tetragonal strontium titanium trioxide (#140), Cu_Ti defect, charge -2, spin 1/2, about C1 symmetry, nucleus: O with 1 Ti at 1.86 Å, 1 Cu at 1.98 Å and 4 Sr at 2.69 to 2.78 Å, 1.98 Å from the atom with the most spin, mean of 2 alike; PBEsol on HSE06 geometries (remark: some of the distortion may be the host's own); isotropic ¹⁷O hyperfine coupling a -49.2 MHz; axial ¹⁷O hyperfine coupling b (A∥ = a + 2b) -15.6 MHz; quadrupole coupling eQVzz/h of ¹⁷O -2.70 MHz; net spin on the atom (in its Voronoi cell) 0.097 electrons
baddeleyite-type hafnium(IV) oxide, V_O–Ti_Hf center, charge -1, spin 1/2, on the O site with 3 Hf at a mean 2.08 Å, about C1 symmetry, nucleus: O with 3 Hf at 2.10 to 2.18 Å and 1 Ti at 2.41 Å, 2.41 Å from the atom with the most spin; DD-PBE0 on HSE06 geometries; isotropic ¹⁷O hyperfine coupling a -5.37 MHz; axial ¹⁷O hyperfine coupling b (A∥ = a + 2b) -0.68 MHz; quadrupole coupling eQVzz/h of ¹⁷O -0.70 MHz; net spin on the atom (in its Voronoi cell) 0.009 electrons
alpha-aluminum(III) oxide (#167), H_i–H_i center, charge -1, spin 1/2, about C1 symmetry, nucleus: O with 4 Al at 1.86 to 1.95 Å and 1 H at 2.03 Å, 2.03 Å from the atom with the most spin; DD-PBE0 on HSE06 geometries (remark: this charge is never the stable one); isotropic ¹⁷O hyperfine coupling a -40.2 MHz; axial ¹⁷O hyperfine coupling b (A∥ = a + 2b) -9.30 MHz; quadrupole coupling eQVzz/h of ¹⁷O 2.19 MHz; net spin on the atom (in its Voronoi cell) 0.050 electrons
anatase TiO2 (I41/amd), Fe on Ti's site, charge +2, spin 2, about Cs symmetry, nucleus: O with 1 Fe at 1.83 Å and 2 Ti at 2.04 to 2.06 Å, 1.83 Å from the atom with the most spin, mean of 2 alike; PBEsol on HSE06 geometries (remark: a lower, rearranged state exists); isotropic ¹⁷O hyperfine coupling a -4.73 MHz; axial ¹⁷O hyperfine coupling b (A∥ = a + 2b) -6.84 MHz; quadrupole coupling eQVzz/h of ¹⁷O -4.09 MHz; net spin on the atom (in its Voronoi cell) 0.228 electrons
alpha-quartz SiO2 (P3221), vacancy of Si, charge -1, spin 1/2, about C1 symmetry, nucleus: O with 2 Si at 1.60 to 1.78 Å, part of the defect, 3.0 Å from the atom with the most spin; HSE (remark: this charge is never the stable one); isotropic ¹⁷O hyperfine coupling a 0.17 MHz; axial ¹⁷O hyperfine coupling b (A∥ = a + 2b) -0.36 MHz; quadrupole coupling eQVzz/h of ¹⁷O -7.09 MHz; field-gradient asymmetry η 0.25; net spin on the atom (in its Voronoi cell) 0.000 electrons
zinc monoxide (ZnO), Au_Zn defect, charge 0, spin 1/2, about Cs symmetry, nucleus: O with 3 Zn at 1.92 Å, 2.53 Å from the atom with the most spin; r²SCAN on HSE06 geometries (remark: in a test radical the isotropic part was over 25% off the all-electron value); isotropic ¹⁷O hyperfine coupling a -7.88 MHz; axial ¹⁷O hyperfine coupling b (A∥ = a + 2b) -4.80 MHz
C-type yttrium sesquioxide, V_Y defect, charge +1, spin 1, on the Y site with 6 O at a mean 2.28 Å, about C1 symmetry, nucleus: O with 3 Y at 2.15 to 2.26 Å, 3.29 Å from the atom with the most spin; HSE (remark: the state is in doubt); isotropic ¹⁷O hyperfine coupling a -1.35 MHz; axial ¹⁷O hyperfine coupling b (A∥ = a + 2b) -1.71 MHz; quadrupole coupling eQVzz/h of ¹⁷O -0.83 MHz; field-gradient asymmetry η 0.83; net spin on the atom (in its Voronoi cell) 0.019 electrons; net p spin on the atom (in its PAW sphere) 0.018 electrons
sinoite (disilicon dinitride oxide), Fe_Si defect, charge -2, spin 2, about C1 symmetry, nucleus: O with 1 Si at 1.56 Å and 1 Fe at 1.88 Å, 1.88 Å from the atom with the most spin; DD-PBE0 on HSE06 geometries; isotropic ¹⁷O hyperfine coupling a -9.53 MHz; axial ¹⁷O hyperfine coupling b (A∥ = a + 2b) -1.08 MHz; quadrupole coupling eQVzz/h of ¹⁷O -2.41 MHz; net spin on the atom (in its Voronoi cell) 0.086 electrons
beta-gallium sesquioxide (#12), V_Ga–Al_Ga center, charge -1, spin 1, on the Ga site with 4 O at a mean 1.84 Å and the Ga site with 4 O at a mean 1.84 Å, about C2h symmetry, nucleus: O with 2 Ga at 1.97 Å, with the most spin, mean of 2 alike; DD-PBE0 on HSE06 geometries; isotropic ¹⁷O hyperfine coupling a -24.5 MHz; axial ¹⁷O hyperfine coupling b (A∥ = a + 2b) -67.9 MHz; quadrupole coupling eQVzz/h of ¹⁷O -14.7 MHz; net spin on the atom (in its Voronoi cell) 0.935 electrons
monoclinic zirconium(IV) oxide, Si_Zr defect, charge +1, spin 1/2, about C1 symmetry, nucleus: O with 3 Zr at 2.07 to 2.18 Å and 1 O at 2.38 Å, 2.38 Å from the atom with the most spin; r²SCAN on HSE06 geometries (remark: in a test radical the isotropic part was over 25% off the all-electron value); isotropic ¹⁷O hyperfine coupling a -41.3 MHz; axial ¹⁷O hyperfine coupling b (A∥ = a + 2b) -30.0 MHz
indium gallium zinc oxide (InGaZnO4) (#10), Re_Ga defect, Ga and Zn ordered in rows, charge +3, spin 1/2, about Cs symmetry, nucleus: O with 1 Re at 1.81 Å and 2 Zn at 2.11 to 2.12 Å, 1.81 Å from the atom with the most spin; HSE; isotropic ¹⁷O hyperfine coupling a -10.0 MHz; axial ¹⁷O hyperfine coupling b (A∥ = a + 2b) -21.9 MHz; quadrupole coupling eQVzz/h of ¹⁷O 6.19 MHz; field-gradient asymmetry η 0.48; net spin on the atom (in its Voronoi cell) 0.116 electrons; net s spin on the atom (in its PAW sphere) 0.002 electrons